| Compound | Case | Method | Remark | Result |
|---|---|---|---|---|
| H interstitial near the interface of SiO2 on the (0001) and (000-1) faces of 4H-SiC, model 3 | 1.7 Å into the 4H-SiC from interface 1, the Si face, (0001), of 4H-SiC against SiO2, bonded to 1 C at charge +1, bonded to 3 Si at charge -1 | HISS | one site in one model; a metastable level in HSE06; the same calculation in HSE06 missed its lab check | transition level above valence band of 4H-SiC (+1/0) 2.84 eV; transition level above valence band of 4H-SiC (0/-1) 1.82 eV |
| interstitial carbon close to the interface of Al2O3 with the (0001) face of 4H-SiC | 0.7 Å into the amorphous Al2O3 from interface 1, the Si face, (0001), of 4H-SiC against Al2O3, bonded to 1 C + 3 Si at charge +2, bonded to 4 Si at charge -2 | TASK | one site in one model; a metastable level in HSE06; includes a wider rearrangement of the stack; the defect moves or rebonds away from this site; its depth differs with its charge; the same calculation in HSE06 missed its lab check | transition level above valence band of 4H-SiC (+1/0) 0.69 eV |